Calculated properties

* In3GaSe3S in P3m1, No. 156, Si incorporated on the Ga sublattice, 1/4 substitution: RPBE+D3 (remark: doubtful) net μ_spin per cell 0.275 Bohr magnetons, highest spin moment of any atom 0.027 Bohr magnetons
* Ba3MgNb2O9 in P-3m1, No. 164, Ti incorporated on the Nb sublattice, x_Ti = 16.7%: PBEsol net μ_spin per cell 0.998 Bohr magnetons, highest spin moment of any atom 0.073 Bohr magnetons